Simulation summary

aminated (001) facet of monoclinic HfO$_2$ with bridge sites occupied by NH$_2$ at 3.8 groups/nm² and OH at 3.8 groups/nm², reaction C4H9S* → C4H8 + S* + H* at a full inhibitor layer of butanethiol (bound by BuSH + NH2* → C4H9S* + NH3; 3.8 per nm²), in-plane cell area 1.06 nm² by optB88-vdW//r2SCAN+rVV10 (remark: r2SCAN+rVV10 missed its lab check on layers' densities and losses; other bonds change too; the slab has a lower form) => ΔE$_{rxn}$ (adsorbed products) 1.68 eV, E$_{rxn}$, separated final state 2.30 eV, energy cost of desorbing the volatile by-product 0.62 eV
bare Cu(111) slab, reaction HfCl4 → HfCl3* + Cl* at a full inhibitor layer of 1,2-ethanedithiol (bound by ethanedithiol → C2H5S2* + ½ H2; 6.1 per nm²), less one molecule per cell,, in-plane cell area 1.48 nm² by optB88-vdW//r2SCAN+rVV10 (remark: not checked against measurements; a surface atom is drawn up, over an unknown barrier; the reference layer relaxed to a lower form) => reaction energy from the separated reactants to the adsorbed products 0.53 eV
(0001) surface of wurtzite CoO bearing 5.7 bridging OH groups per square nanometre, representing cobalt native oxide, inhibitor layer of ethanol (bound by EtOH + OH* → C2H5O* + H2O), in-plane cell area 1.40 nm² by rev-vdW-DF2//r2SCAN+rVV10 (remark: r2SCAN+rVV10 missed its lab check on layers' densities and losses; this method nearly closes the oxide's gap) => reaction energy per added molecule from 0 to 0.7 per nm² -0.11 eV
clean TiN(100) surface, reaction Ru(tmm)(CO)3 → Ru(tmm)(CO)2* + CO* (Ru(tmm)(CO)3 = tricarbonyl(trimethylenemethane)ruthenium) at a full inhibitor layer of butylsilane (bound by SiH3(nBu) → SiC4H11* + ½ H2; 5.6 per nm²), 10 Pa gas pressure, 1.78 nm² cell by transition-state theory on optB88-vdW//r2SCAN+rVV10 (remark: not checked against measurements; from a constrained structure, not a true saddle; its electronic state is in doubt; with estimated vibrations) => Arrhenius activation energy for reaction from the adsorbed state (250 °C) 5.81 eV, decadic logarithm of the rate coefficient in s⁻¹ for reaction out of the adsorbed state at 250 °C -44.6
bare W(110) slab, reaction WF6 → WF5* + F* at a full inhibitor layer of aniline (bound by aniline → C6H6N* + ½ H2; 2.7 per nm²), less one molecule per cell,, in-plane cell area 1.48 nm² by r2SCAN+rVV10 (remark: not checked against measurements) => ΔE$_{TS}$ (vs. separated reactants) -3.31 eV, activation energy from the adsorbed state 0.13 eV, transition-state energy difference between the inhibited and uninhibited surfaces (inhibited − uninhibited, each at its best site) -1.21 eV, reaction energy from the separated reactants to the adsorbed products -3.46 eV
α-cristobalite SiO$_2$(101) surface with 4.9 Si-H groups per nm², reaction Si-H* + Mo(PhEt)2 → Si-Mo(PhEt)(PhEt·H)* (Mo(PhEt)2 = bis(ethylbenzene)molybdenum), 10 Pa gas pressure, 1.63 nm² cell by transition-state theory on r2SCAN+rVV10 (remark: this method missed its lab check on sticking probabilities; a lower path may exist; the path runs on past a lower product; the product can fall back, so it assumes a further step that takes 1 s; the saddle may be that of another motion; with estimated vibrations) => log10 of the net turnover frequency in s⁻¹ at 150 °C, neglecting competing reactions -23.0, log10 of the net turnover frequency in s⁻¹ at 250 °C, neglecting competing reactions -21.2, log10 of the net turnover frequency in s⁻¹ at 350 °C, neglecting competing reactions -19.9, log10 of the net turnover frequency in s⁻¹ at 450 °C, neglecting competing reactions -19.0
bare Co(0001), reaction [C4H9O3P]H* + Hf(NMe2)4 → [C4H9O3P]Hf(NMe2)3* + HNMe2 (Hf(NMe2)4 = tetrakis(dimethylamido)hafnium) at a full inhibitor layer of butylphosphonic acid (bound by BuPO3H2 → PC4H10O3* + ½ H2; 5.4 per nm²), less one molecule per cell,, 1.47 nm² cell by r2SCAN+rVV10 (remark: not checked against measurements; an unconfirmed saddle) => ΔE$_{TS}$ (vs. separated reactants) 0.97 eV, activation energy from the adsorbed state 1.58 eV
bare Ru(0001) slab, reaction SiH2(NEt2)2 → C8H21N2Si* + H* (by C-H scission; SiH2(NEt2)2 = bis(diethylamino)silane) at a full inhibitor layer of butanethiol (bound by BuSH → C4H9S* + ½ H2; 5.7 per nm²), in-plane cell area 1.57 nm² by optB88-vdW//r2SCAN+rVV10 (remark: not checked against measurements; the inhibitors move aside, over an unknown barrier) => reaction energy from the separated reactants to the adsorbed products 2.07 eV
Cu2O(100) with 5.6 bridging OH per nm² (a model of copper's native oxide), carrying the product of Ru(C6H6)(chd) → C12H13Ru* + H* (by C-H scission, and then H2O leaves to the gas, taking the surface's OH with it), reaction Ru(chd)(C6H5)* + H2 → RuH(C6H5)(chd·H)*, 10 Pa gas pressure, 1.43 nm² cell by transition-state theory on optB88-vdW//r2SCAN+rVV10 (remark: not checked against measurements; a barrierless path may exist; a lower path may exist; the precursor's own reaction is doubtful; the product can fall back, so it assumes a further step that takes 1 s; with estimated vibrations) => log10 of the net turnover frequency in s⁻¹ at 150 °C, neglecting competing reactions -14.2, log10 of the net turnover frequency in s⁻¹ at 250 °C, neglecting competing reactions -10.7, log10 of the net turnover frequency in s⁻¹ at 350 °C, neglecting competing reactions -8.7, log10 of the net turnover frequency in s⁻¹ at 450 °C, neglecting competing reactions -8.6
hydroxylated (0001) surface of hexagonal La$_2$O$_3$ with 10.0 OH groups per nm², reaction [C6H6N]* + MoCl5 → Cl* + [C6H6N]MoCl4 at a full inhibitor layer of aniline (bound by aniline + OH* → C6H6N* + H2O; 3.3 per nm²), in-plane cell area 1.20 nm² by HSE06-D3(BJ)//r2SCAN+rVV10 (remark: not checked against measurements; its electronic state is in doubt; other bonds change too; the slab has a lower form; the surface has many forms, and lower ones may exist) => reaction energy from the separated reactants to the adsorbed products -3.13 eV
(2×1)-O/Mo(110) with 1/2 ML of O at 3-fold sites, MoCl5 adsorbed on a full inhibitor layer of (dimethylamino)trimethylsilane (bound by SiMe3(NMe2) → SiC3H9* + C2H6N*; 1.1 per nm²), in-plane cell area 1.82 nm² by r2SCAN+rVV10 => shortest Mo–O distance between the molecule and the surface (Mo in the molecule, O in the surface) 2.22 angstrom, shortest Cl–Mo distance between the molecule and the surface (Cl in the molecule, Mo in the surface) 2.49 angstrom, vertical position of the precursor's Mo atom relative to the topmost non-hydrogen atom of the unperturbed layer, positive above -0.6 angstrom, adsorbate net charge from Bader analysis -1.12 e
amorphous Si3N4 with 4.3 NH2 and 4.3 NH per nm², (cyclopentadienyl)tris(dimethylamido)hafnium adsorbed on a full inhibitor layer of octylphosphonic acid (bound by OctPO3H2 + NH2* → PC8H18O3* + NH3; 4.3 per nm²), 1.16 nm² cell, gas at 10 Pa by transition-state theory on r2SCAN+rVV10 (remark: not checked against measurements; one patch of a glass that a learned potential made; the slab has a lower form; with estimated vibrations) => log10(equilibrium coverage) of the molecularly adsorbed species at 250 °C, as a fraction of sites and with reactions neglected -10.4